Calculated properties

AlMn8 (I4/mmm, No. 139)
functional: PET-OMat-S (machine-learned potential)
min. optical phonon freq. at Γ (imag. as negative): -44.50 cm⁻¹

SnHf3 (Pm-3n, No. 223)
functional: PET-MAD-S 1.6 (machine-learned potential)
min. optical phonon freq. at Γ (imag. as negative): 57.88 cm⁻¹

Mg6Pb2Se7S (Cm, No. 8)
functional: MACE-MPA-0 (machine-learned potential)
min. optical phonon freq. at Γ (imag. as negative): -30.34 cm⁻¹

BiFr3 (P6_3/mmc, No. 194)
functional: PET-MAD-S 1.6 (machine-learned potential)
min. optical phonon freq. at Γ (imag. as negative): 16.87 cm⁻¹

PdV3N (Pm-3m, No. 221)
functional: PBEsol
min. optical phonon freq. at Γ (imag. as negative): 165.2 cm⁻¹

Sn2ZrS6 (R-3, No. 148)
functional: rVV10
min. optical phonon freq. at Γ (imag. as negative): -44.21 cm⁻¹

Bi4Hf5 (I4/m, No. 87)
functional: MACE-MPA-0 (machine-learned potential)
min. optical phonon freq. at Γ (imag. as negative): 42.49 cm⁻¹

ZnMgSc6N2 (R32, No. 155)
functional: PET-OMat-S (machine-learned potential)
remark: doubtful
min. optical phonon freq. at Γ (imag. as negative): 20.49 cm⁻¹

VAg3Sc3Te8 (R-3m, No. 166)
functional: PBEsol
min. optical phonon freq. at Γ (imag. as negative): -26.71 cm⁻¹

Hg2Pb4Se5Te (P-3m1, No. 164)
functional: PET-OMat-S (machine-learned potential)
min. optical phonon freq. at Γ (imag. as negative): -47.32 cm⁻¹

Lu2Ge2O7 (P43212)
functional: r2SCAN+D3(BJ)-ATM
min. optical phonon freq. at Γ (imag. as negative): 59.08 cm⁻¹
⟨ε_∞⟩: 3.560
n_avg (long-wavelength limit, mean over directions): 1.887
birefringence Δn (n_e − n_o): -0.010

Cu3AgNi (Cm, No. 8)
functional: MACE-MPA-0 (machine-learned potential)
min. optical phonon freq. at Γ (imag. as negative): 99.12 cm⁻¹

Ba2PdAu3Ga4 (P-4m2)
functional: PBEsol
min. optical phonon freq. at Γ (imag. as negative): 21.84 cm⁻¹

ZrPt2Si2 (I4/mmm)
functional: r2SCAN
min. optical phonon freq. at Γ (imag. as negative): -59.36 cm⁻¹

Sn4SSeTe2 (Cmmm, No. 65)
functional: PET-OMAD-S (machine-learned potential)
min. optical phonon freq. at Γ (imag. as negative): -81.82 cm⁻¹

C8H4N2S2 (P2_1/c, No. 14), at p = 2 GPa
functional: rVV10
min. optical phonon freq. at Γ (imag. as negative): 45.11 cm⁻¹